First-principles data

Within r2SCAN meta-GGA, Y2PdPtGa4 [Amm2, No. 38] is found to have a reflectance at 450 nm of 47 %, a reflectance at 550 nm of 51 %, a reflectance at 633 nm of 55 % and a reflectance at 650 nm of 55 %.
Within r2SCAN meta-GGA, Zr3RhCu2 [Cmmm, No. 65] is found to have a reflectance at 450 nm of 37 %, a reflectance at 550 nm of 55 %, a reflectance at 633 nm of 63 % and a reflectance at 650 nm of 64 %.
Within r2SCAN meta-GGA, Mg3Pt12Sn [P4/mmm] is found to have a reflectance at 450 nm of 64 %, a reflectance at 550 nm of 64 %, a reflectance at 633 nm of 65 % and a reflectance at 650 nm of 64 %.
Mg3Au4Al [P4/mmm, No. 123] was studied in r2SCAN meta-GGA, where its reflectance at 450 nm equals 86 %, its reflectance at 550 nm equals 86 %, its reflectance at 633 nm equals 84 % and its reflectance at 650 nm equals 83 %.
Zr5Si3 [I4/mcm, No. 140] was studied in r2SCAN meta-GGA, where its reflectance at 450 nm equals 46 %, its reflectance at 550 nm equals 43 %, its reflectance at 633 nm equals 45 % and its reflectance at 650 nm equals 46 %.
Within r2SCAN meta-GGA, Ti2Zn2Al [Cmmm, No. 65] is found to have a reflectance at 450 nm of 49 %, a reflectance at 550 nm of 52 %, a reflectance at 633 nm of 53 % and a reflectance at 650 nm of 53 %.
CaMg13 [Fm-3c, No. 226] was studied in r2SCAN meta-GGA, where its reflectance at 450 nm equals 86 %, its reflectance at 550 nm equals 85 %, its reflectance at 633 nm equals 85 % and its reflectance at 650 nm equals 85 %.
Within r²SCAN+rVV10, ScHf3Te8 [R-3m] is found to have a reflectance at 450 nm of 24 %, a reflectance at 550 nm of 43 %, a reflectance at 633 nm of 50 % and a reflectance at 650 nm of 51 %.
Within r2SCAN meta-GGA, LaScMg2Ag4 [R-3m, No. 166] is found to have a reflectance at 450 nm of 52 %, a reflectance at 550 nm of 58 %, a reflectance at 633 nm of 58 % and a reflectance at 650 nm of 58 %.
BaSc2S3 [P-3m1, No. 164] was studied in r2SCAN meta-GGA, where its reflectance at 450 nm equals 7 %, its reflectance at 550 nm equals 13 %, its reflectance at 633 nm equals 48 % and its reflectance at 650 nm equals 52 %.
Within r2SCAN meta-GGA, AuSi [C2/m, No. 12] is found to have a reflectance at 450 nm of 51 %, a reflectance at 550 nm of 52 %, a reflectance at 633 nm of 53 % and a reflectance at 650 nm of 52 %.
Within r²SCAN+rVV10, La2InBi [Cmcm, No. 63] is found to have a reflectance at 450 nm of 42 %, a reflectance at 550 nm of 41 %, a reflectance at 633 nm of 43 % and a reflectance at 650 nm of 43 %.